DFT results

1. W2Co3Pt4 (space group C2/m): TM (remark: doubtful: it includes the strain energy of another functional's geometry) heat of formation -0.16 eV/atom
2. cubic HfRhPdSn (space group F$\bar{4}$3m, cubic): DFT-PBEsol heat of formation -0.74 eV/atom
3. orthorhombic Ta$_6$W$_5$Ru (space group Immm, orthorhombic): N12 (remark: doubtful: it includes the strain energy of another functional's geometry) heat of formation -0.16 eV/atom
4. triclinic Ba$_2$SrInGaSn$_2$ (space group P1, triclinic): DFT-r2SCAN heat of formation -0.71 eV/atom
5. rhombohedral Cu$_2$MoCl$_6$ (space group R3, rhombohedral), freestanding sheet, 1 layer: HSE06+D3(BJ) (remark: doubtful: it includes the strain energy of another functional's geometry) heat of formation -0.74 eV/atom
6. cubic YScZnIn (space group F$\bar{4}$3m, cubic): r²SCAN+rVV10 heat of formation -0.49 eV/atom
7. monoclinic CoAsO$_4$ (space group C2/m, monoclinic): rVV10 heat of formation -1.19 eV/atom
8. hexagonal TaFeAs (space group P$\bar{6}$2m, hexagonal): PET-OMat-S (machine-learned potential) heat of formation -0.31 eV/atom
9. tetragonal ScHfZn$_2$ (space group P4/mmm, tetragonal): DFT-r2SCAN heat of formation -0.32 eV/atom
10. hexagonal Ti$_6$Ga$_2$As (space group P$\bar{6}$2m, hexagonal): WC (remark: doubtful: it includes the strain energy of another functional's geometry) heat of formation -0.58 eV/atom
11. hexagonal Mg$_5$Zn (space group P$\bar{6}$m2, hexagonal): DFT-HSE06 (remark: doubtful: it includes the strain energy of another functional's geometry) heat of formation 0.01 eV/atom
12. TiVNi2Ge4 (space group I4/mmm): DFT (LDA) (remark: doubtful: it includes the strain energy of another functional's geometry) heat of formation -0.26 eV/atom